{"formula": "SnGeSeTe", "sg": "Pm", "case": "+1.8% shear strain between [100] and [010]", "xc": "r²SCAN+rVV10", "orientationally averaged effective hole mass (harmonic average) [m_e]": 0.404, "E(ε) − E(0) [meV/atom]": 1.002, "σ_shear [GPa]": 0.637}